Simulation summary

The etch step (*O)SiF3 + ClF3(g) → *OClF2 + SiF4(g) (ClF3 breaking the last Si-O back bond; once the site has reacted with 1 HF) on α-quartz SiO$_{2}$(0001) surface with 9.7 F atoms/nm² (1.44 nm² cell) was studied in r²SCAN+rVV10 (remark: this method missed its lab check on barriers; a higher saddle may lie on the way; a lower path may exist; the saddle covers only a later part of the step; the saddle covers only part of the step), where its reverse activation energy relative to the adsorbed products equals 1.64 eV.

Within r²SCAN+rVV10, a near-interface Si dangling bond with three C neighbours at nitrided SiO$_{2}$ on the (0001) and (000-1) faces of 4H-SiC (0.7 Å into the 4H-SiC from interface 1, the Si face, (0001), of 4H-SiC against nitrided SiO2, total charge 0, reaction: Si-H + HF → Si-F + H2) (remark: one path at one site in one model; the products have a lower arrangement; not checked against measurements) is found to have an activation energy for the reverse reaction, E$_{a}$,r of 2.61 eV and a reaction energy, ΔE of -0.95 eV.

Within RPBE//r²SCAN+rVV10, the reaction In(CH3)2* + H* → InCH3* + CH4(g) (elimination from an adsorbed fragment; the group's CH3 leaves with the other site's H) at two bonded surface atoms (Al-H and N-In(CH3)2) on AlN(10$\bar{1}$0), otherwise clean (1.23 nm² cell) (remark: not checked against measurements; a higher saddle may lie on the way; other bonds change too; the forward barrier counts from a state in which a bond has already changed; the saddle covers only a later part of the step; the saddle covers only part of the step; the surface rearranged as it relaxed) is found to have a reverse activation energy relative to the adsorbed products of 1.98 eV.

Within r²SCAN+rVV10, the reaction SiCl3* → SiCl2* + Cl* (further dissociation; following Si2Cl6 → SiCl3* + SiCl3*; the grafted Si is bonded to one N of the surface; SiCl3 = trichlorosilyl) on bare β-Si$_{3}$N$_{4}$(0001) (1.50 nm² cell) (remark: not checked against measurements; other bonds change too; the starting surface has a lower form) is found to have a backward reaction barrier of 3.44 eV.

Within r²SCAN+rVV10, an O vacancy near the interface of SiO$_{2}$ on Si$_{0.5}$Ge$_{0.5}$(001) at the in-plane lattice constant of Si (2.0 Å into the amorphous SiO2 from interface 1, total charge 0, reaction: Si-Si + HF → Si-F + H-Si) (remark: one path at one site in one model; an end point may not be fully relaxed; more than one step, with one saddle converged; the path dips below its end; the products have a lower arrangement; not checked against measurements) is found to have an activation energy for the reverse reaction, E$_{a}$,r of 1.65 eV.

The reaction PH2C(CH3)3(g) → PH2* + C(CH3)3* (dissociative adsorption; PH2 goes to the Ge rest atom and C(CH3)3 to the Ge adatom) at an adatom and the nearest rest atom (bare Ge and bare Ge) on clean Ge(111)-2×2 adatom surface (1.66 nm² cell) was studied in HSE06-D3(BJ)//r²SCAN+rVV10 (remark: r2SCAN+rVV10 missed its lab check on barriers; other bonds change too), where its backward reaction barrier equals 2.08 eV.

The etch step (*Si)Ge(OH)3 + H2O(g) + H2O(g) → *SiH + Ge(OH)4(g) + H2O(g) (H2O breaking the last Ge-Si back bond, with a second H2O as the proton's relay; once the site has reacted with 2 H2O) on Si$_{0.5}$Ge$_{0.5}$(100)-(2×1):H (one H per dimer atom) (at the Ge that starts bonded to O at 1.78, O at 1.79, O at 1.80 and Si at 2.40 Å, whose 2.40 Å bond breaks, 1.22 nm² cell) was studied in RPBE//r²SCAN+rVV10 (remark: r2SCAN+rVV10 missed its lab check on barriers; may include the relief of strain in an etched pit; one random arrangement of the alloy; the relay never takes the proton), where its reverse activation energy relative to the adsorbed products equals 2.10 eV.

an As dangling bond (backed by two Ga and one In) near the interface of Al2O3 on In0.5Ga0.5As(110) (1.1 Å into the In0.5Ga0.5As from interface 2, the lower (110) face of In0.5Ga0.5As against Al2O3, total charge 0, reaction: As-H → bare As + H in a nearby bond) was studied in DFT-r2SCAN (remark: one path at one site in one model; the products have a lower arrangement; not checked against measurements), where its activation energy for the reverse reaction, E$_{a}$,r equals 0.41 eV and its reaction energy, ΔE equals 0.43 eV.